At the harmonic free energies on r2SCAN+rVV10//rev-vdW-DF2 level, the platinum (111) surface with adsorbed NH3 (in-plane cell area 1.29 nm²) (remark: rough, and ignores reactions) shows an equilibrium coverage (200 °C, under 10 Pa of NH3) of 0.8 per nm², an equilibrium coverage (300 °C, under 10 Pa of NH3) of 0.8 per nm² and an equilibrium coverage (400 °C, under 10 Pa of NH3) of 0.0 per nm².

At the harmonic free energies on optB88-vdW//rev-vdW-DF2 level, an overlayer of NH3 on Si-terminated CoSi2(111) (in-plane cell area 1.12 nm²) (remark: not checked against measurements; rough, and ignores reactions) shows an equilibrium coverage (200 °C, under 10 Pa of NH3) of 0.0 per nm², an equilibrium coverage (300 °C, under 10 Pa of NH3) of 0.0 per nm² and an equilibrium coverage (400 °C, under 10 Pa of NH3) of 0.0 per nm².

At the harmonic free energies on RPBE//rev-vdW-DF2 level, NH3 adsorbed on Ni-terminated δ-Ni2Si(100) (axes b < a < c) (in-plane cell area 1.05 nm²) (remark: not checked against measurements; rough, and ignores reactions) shows an equilibrium coverage (200 °C, under 10 Pa of NH3) of 0.0 per nm², an equilibrium coverage (300 °C, under 10 Pa of NH3) of 0.0 per nm² and an equilibrium coverage (400 °C, under 10 Pa of NH3) of 0.0 per nm².

At the harmonic free energies on r2SCAN+rVV10//rev-vdW-DF2 level, an adlayer of atomic Zn on Cu(111) (0.9 nm² cell) (remark: not checked against measurements; rough, and ignores reactions; a lower bound, as no denser layer was counted) shows an equilibrium coverage (200 °C, under 10 Pa of Zn) of 17.7 per nm², an equilibrium coverage (300 °C, under 10 Pa of Zn) of 17.7 per nm² and an equilibrium coverage (400 °C, under 10 Pa of Zn) of 17.7 per nm².

According to harmonic free energies on r2SCAN+rVV10//rev-vdW-DF2, an adlayer of NH3 on the Si-terminated (011) surface of MnP-type RhSi (lattice parameters b < a < c) (in-plane cell area 1.58 nm²) (remark: not checked against measurements; rough, and ignores reactions) has an equilibrium coverage (200 °C, under 10 Pa of NH3) of 0.6 per nm², an equilibrium coverage (300 °C, under 10 Pa of NH3) of 0.0 per nm² and an equilibrium coverage (400 °C, under 10 Pa of NH3) of 0.0 per nm².

At the harmonic free energies on r2SCAN+rVV10//rev-vdW-DF2 level, an overlayer of NO on Si-terminated Mo5Si3(110) (in-plane cell area 1.01 nm²) (remark: not checked against measurements; rough, and ignores reactions) shows an equilibrium coverage (400 °C, under 10 Pa of NO) of 4.0 per nm².

According to harmonic free energies on RPBE//rev-vdW-DF2, an adlayer of atomic H on Al/Ru-terminated RuAl(110) (1.01 nm² cell) (remark: not checked against measurements; rough, and ignores reactions) has an equilibrium coverage (200 °C, under 10 Pa of H2) of 7.9 per nm², an equilibrium coverage (300 °C, under 10 Pa of H2) of 0.0 per nm² and an equilibrium coverage (400 °C, under 10 Pa of H2) of 0.0 per nm².

At the harmonic free energies on r2SCAN+rVV10//rev-vdW-DF2 level, an adlayer of atomic Br on Si-terminated ZrSi2(021) (axes c < a < b) (0.92 nm² cell) (remark: not checked against measurements; rough, and ignores reactions; a lower bound, as no denser layer was counted) shows an equilibrium coverage (200 °C, under 10 Pa of Br2) of 9.8 per nm², an equilibrium coverage (300 °C, under 10 Pa of Br2) of 9.8 per nm² and an equilibrium coverage (400 °C, under 10 Pa of Br2) of 9.8 per nm².

According to harmonic free energies on optB88-vdW//rev-vdW-DF2, an overlayer of PF3 on Si-terminated NiSi2(111) (in-plane cell area 1.15 nm²) (remark: not checked against measurements; rough, and ignores reactions) has an equilibrium coverage (200 °C, under 10 Pa of PF3) of 0.0 per nm², an equilibrium coverage (300 °C, under 10 Pa of PF3) of 0.0 per nm² and an equilibrium coverage (400 °C, under 10 Pa of PF3) of 0.0 per nm².

At the harmonic free energies on optB88-vdW//rev-vdW-DF2 level, an adlayer of atomic I on Si/Ti-terminated Ti5Si3(0001) (1.44 nm² cell) (remark: not checked against measurements; rough, and ignores reactions) shows an equilibrium coverage (200 °C, under 10 Pa of I2) of 6.3 per nm², an equilibrium coverage (300 °C, under 10 Pa of I2) of 6.3 per nm² and an equilibrium coverage (400 °C, under 10 Pa of I2) of 6.3 per nm².

According to harmonic free energies on rev-vdW-DF2, an adlayer of atomic Br on Si-terminated HfSi(210) (axes b < c < a) (1.07 nm² cell) (remark: not checked against measurements; rough, and ignores reactions) has an equilibrium coverage (200 °C, under 10 Pa of Br2) of 8.4 per nm², an equilibrium coverage (300 °C, under 10 Pa of Br2) of 7.5 per nm² and an equilibrium coverage (400 °C, under 10 Pa of Br2) of 7.5 per nm².

According to harmonic free energies on RPBE//rev-vdW-DF2, an adlayer of NH3 on Sc/Si-terminated ScSi(010) (axes c < a < b) (1.16 nm² cell) (remark: not checked against measurements; rough, and ignores reactions) has an equilibrium coverage (200 °C, under 10 Pa of NH3) of 0.0 per nm², an equilibrium coverage (300 °C, under 10 Pa of NH3) of 0.0 per nm² and an equilibrium coverage (400 °C, under 10 Pa of NH3) of 0.0 per nm².

At the harmonic free energies on rev-vdW-DF2 level, an adsorbed layer of atomic nitrogen on NiSi(010) (Ni/Si-terminated, cell axes b < a < c) (in-plane cell area 1.16 nm²) (remark: not checked against measurements; rough, and ignores reactions; a lower bound, as no denser layer was counted) shows an equilibrium coverage (200 °C, under 10 Pa of N2) of 6.9 per nm², an equilibrium coverage (300 °C, under 10 Pa of N2) of 6.9 per nm² and an equilibrium coverage (400 °C, under 10 Pa of N2) of 6.9 per nm².

According to harmonic free energies on rev-vdW-DF2, atomic I adlayer on Al-terminated Ni2Al3(10-11) (in-plane cell area 1.21 nm²) (remark: not checked against measurements; rough, and ignores reactions; a lower bound, as no denser layer was counted) has an equilibrium coverage (200 °C, under 10 Pa of I2) of 7.4 per nm², an equilibrium coverage (300 °C, under 10 Pa of I2) of 7.4 per nm² and an equilibrium coverage (400 °C, under 10 Pa of I2) of 7.4 per nm².

At the harmonic free energies on r2SCAN+rVV10//rev-vdW-DF2 level, an adlayer of atomic H on Si/Ti-terminated C54-TiSi2(131) (axes a < b < c) (1.11 nm² cell) (remark: not checked against measurements; rough, and ignores reactions) shows an equilibrium coverage (200 °C, under 10 Pa of H2) of 0.0 per nm², an equilibrium coverage (300 °C, under 10 Pa of H2) of 0.0 per nm² and an equilibrium coverage (400 °C, under 10 Pa of H2) of 0.0 per nm².

According to harmonic free energies on r2SCAN+rVV10//rev-vdW-DF2, an adlayer of CO on Mo/Si-terminated tetragonal MoSi2(110) (1.25 nm² cell) (remark: not checked against measurements; rough, and ignores reactions) has an equilibrium coverage (200 °C, under 10 Pa of CO) of 5.6 per nm², an equilibrium coverage (300 °C, under 10 Pa of CO) of 5.6 per nm² and an equilibrium coverage (400 °C, under 10 Pa of CO) of 5.6 per nm².

According to harmonic free energies on optB88-vdW//rev-vdW-DF2, PF3* on Ru/Si-terminated RuSi(110) (CsCl-type) (in-plane cell area 0.97 nm²) (remark: not checked against measurements; rough, and ignores reactions) has an equilibrium coverage (200 °C, under 10 Pa of PF3) of 4.1 per nm², an equilibrium coverage (300 °C, under 10 Pa of PF3) of 2.1 per nm² and an equilibrium coverage (400 °C, under 10 Pa of PF3) of 0.0 per nm².

At the harmonic free energies on rev-vdW-DF2 level, an adlayer of atomic N on Co(0001) (0.85 nm² cell) (remark: not checked against measurements; rough, and ignores reactions) shows an equilibrium coverage (200 °C, under 10 Pa of N2) of 0.0 per nm², an equilibrium coverage (300 °C, under 10 Pa of N2) of 0.0 per nm² and an equilibrium coverage (400 °C, under 10 Pa of N2) of 0.0 per nm².

At the harmonic free energies on RPBE//rev-vdW-DF2 level, N/Ru(0001) adlayer system with atomic N (in-plane cell area 1.02 nm²) (remark: rough, and ignores reactions) shows an equilibrium coverage (200 °C, under 10 Pa of N2) of 1.0 per nm², an equilibrium coverage (300 °C, under 10 Pa of N2) of 1.0 per nm² and an equilibrium coverage (400 °C, under 10 Pa of N2) of 0.0 per nm².

At the harmonic free energies on RPBE//rev-vdW-DF2 level, NO adlayer on the Hf/N-terminated HfN(100) surface (in-plane cell area 1.03 nm²) (remark: not checked against measurements; rough, and ignores reactions) shows an equilibrium coverage (400 °C, under 10 Pa of NO) of 3.9 per nm².

At the harmonic free energies on rev-vdW-DF2 level, the molybdenum (111) surface with adsorbed NH3 (in-plane cell area 1.2 nm²) (remark: rough, and ignores reactions) shows an equilibrium coverage (200 °C, under 10 Pa of NH3) of 0.8 per nm², an equilibrium coverage (300 °C, under 10 Pa of NH3) of 0.0 per nm² and an equilibrium coverage (400 °C, under 10 Pa of NH3) of 0.0 per nm².

At the harmonic free energies on rev-vdW-DF2 level, the rhodium (211) surface with adsorbed NH3 (in-plane cell area 1.07 nm²) (remark: rough, and ignores reactions) shows an equilibrium coverage (200 °C, under 10 Pa of NH3) of 0.9 per nm², an equilibrium coverage (300 °C, under 10 Pa of NH3) of 0.0 per nm² and an equilibrium coverage (400 °C, under 10 Pa of NH3) of 0.0 per nm².